B2 strontium monotelluride by r2SCAN+rVV10 => enthalpy of formation -1.79 eV atom⁻¹